compound  space group  system  method  result
Ca3(PO4)2  P21/c  -  hybrid DFT (HSE06)  theoretical least direct gap 6.61 eV
monoclinic In5Te4Se4  P2/m  -  r²SCAN+rVV10  magnetic moment 0.00 μB/atom
cubic ZrScC  F-43m  (1 1 1) surface  DFT (r2SCAN)  surface energy 1.81 J/m2
trigonal La2KTe3  P-3m1  -  r²SCAN+rVV10  shear modulus 20 GPa; Young's modulus 51 GPa
rhombohedral AlFeO3  R-3  -  r²SCAN+U  energy of a vacancy of O in a face 3.36 eV
Mn5SiB2  I4/mcm  -  DFT (r2SCAN)  density 6.65 g/cm³; cohesive energy 4.50 eV/atom; states at Fermi level 0.52 per eV per atom
monoclinic ScNa2SbTe4  P2/m  -  r²SCAN+rVV10  formation energy -0.97 eV/atom
tetragonal GaPt2Mg  I4/mmm  -  DFT (r2SCAN)  magnetic moment 0.00 μB/atom